First-principles data

We ran r²SCAN+rVV10 on a film of WSi2(101) (I4/mmm) on B6O(10-11) (R-3m) and found that its shortest distance across is 2.06 Å and its interface dipole is -0.28 eV.
We ran r²SCAN+rVV10 on a film of NbRu(111) (P4/mmm) on CaZn2As2(10-11) (P-3m1) and found that its shortest distance across is 2.58 Å and its interface dipole is 0.91 eV.
We ran r²SCAN+rVV10 on a film of TaB2(0001) (P6/mmm) on MoS2(0001) (P6_3/mmc) and found that its shortest distance across is 2.48 Å and its interface dipole is -0.16 eV.
When a film of CdCN2(01-12) (R-3m) on C(100) (Fd-3m) is calculated with r²SCAN+rVV10, the shortest distance across is 1.43 Å and the interface dipole is -0.94 eV.
We ran r²SCAN+rVV10 on Pm-3m Ti3AlC(111) on Immm CsS(010) and found that its shortest distance across is 2.39 Å and its interface dipole is 1.73 eV.
We ran r²SCAN+rVV10 on a film of Ni(110) (Fm-3m) on CdSe(110) (F-43m) and found that its shortest distance across is 2.39 Å and its interface dipole is -0.18 eV.
We ran r²SCAN+rVV10 on a film of PdTe2(0001) (P-3m1) on CuInO2(11-20) (R-3m) and found that its shortest distance across is 2.68 Å and its interface dipole is 0.49 eV.
When Fm-3m Au(111) on Pnma SrCaGe(100) is calculated with r²SCAN+rVV10, the shortest distance across is 2.38 Å and the interface dipole is 2.93 eV.
We ran r²SCAN+rVV10 on a film of PtSi(101) (Pnma) on SiGe(110) (F-43m) and found that its shortest distance across is 2.38 Å and its interface dipole is 0.03 eV.
We ran r²SCAN+rVV10 on P213 RhSi(110) on P4/nmm TmOI(001) and found that its shortest distance across is 3.65 Å and its interface dipole is 0.37 eV.
When Cmcm NbB(010) on P-3m1 Mg3Nb6O11(01-12) is calculated with r²SCAN+rVV10, the shortest distance across is 2.01 Å and the interface dipole is 1.32 eV.
When a film of ThNi2(0001) (P6/mmm) on HfO2(100) (Pca2_1) is calculated with r²SCAN+rVV10, the shortest distance across is 2.24 Å and the interface dipole is -0.88 eV.
We ran r²SCAN+rVV10 on a film of Ni3Sn4(001) (C2/m) on CdZnTe2(001) (P-4m2) [zincblende (100)] and found that its shortest distance across is 2.40 Å and its interface dipole is -0.08 eV.
We ran r²SCAN+rVV10 on a film of BaAg5(10-10) (P6/mmm) on CuAlO2(01-12) (R-3m) and found that its shortest distance across is 2.55 Å and its interface dipole is -0.61 eV.
When a film of Sb2Te(0001) (P-3m1) on KLuS2(10-11) (R-3m) is calculated with r²SCAN+rVV10, the shortest distance across is 3.22 Å and the interface dipole is 1.04 eV.
When a film of Hf3Si2(110) (P4/mbm) on Sr2Nb2O7(010) (Cmc2_1) is calculated with r²SCAN+rVV10, the shortest distance across is 1.97 Å and the interface dipole is 0.55 eV.
When P63/mmc La(0001) on P-3m1 HfS2(0001) is calculated with r²SCAN+rVV10, the shortest distance across is 2.93 Å and the interface dipole is -1.76 eV.
When a film of ThNi2(10-10) (P6/mmm) on InGaP2(100) (P-4m2) [zincblende (110)] is calculated with r²SCAN+rVV10, the shortest distance across is 2.21 Å and the interface dipole is 0.08 eV.
When a film of La(0001) (P6_3/mmc) on InS(010) (Pnnm) is calculated with r²SCAN+rVV10, the shortest distance across is 2.73 Å and the interface dipole is -2.40 eV.
We ran r²SCAN+rVV10 on a film of TiSi(210) (Pnma) on HfGeO4(001) (I4_1/a) and found that its shortest distance across is 2.01 Å and its interface dipole is 0.27 eV.
When a film of ThTe(100) (Pm-3m) on ZrO2(100) (P4_2/nmc) is calculated with r²SCAN+rVV10, the shortest distance across is 2.25 Å and the interface dipole is 2.01 eV.
We ran r²SCAN+rVV10 on a film of VRh3(100) (Pm-3m) on GdTaO4(001) (P2/c) and found that its shortest distance across is 1.85 Å and its interface dipole is 0.41 eV.
We ran r²SCAN+rVV10 on a film of AuZn(110) (Pm-3m) on Zn2PN3(100) (Cmc2_1) and found that its shortest distance across is 2.01 Å and its interface dipole is 0.78 eV.
When a film of PtSi(100) (Pnma) on Ba3P4(010) (Fdd2) is calculated with r²SCAN+rVV10, the shortest distance across is 2.20 Å and the interface dipole is 1.87 eV.